Computed values

compound & symmetry & case & theory & result \\
\hline
Ba4SeS2Te & Pmmm & - & HSE06 & density 4.643 g/cm^3; avg. NN distance rNN 3.280 Å; lattice parameter a 4.686 Å; lattice constant b 6.661 Å; cell parameter along the c axis 9.397 Å; average distance from Se to its 6 nearest neighbors 3.267 Å \\
ZnBe3S2Se2 & R3m & under biaxial strain of -4.5% in the (0001) plane & B1WC & calculated VBM–CBM gap 1.90 eV \\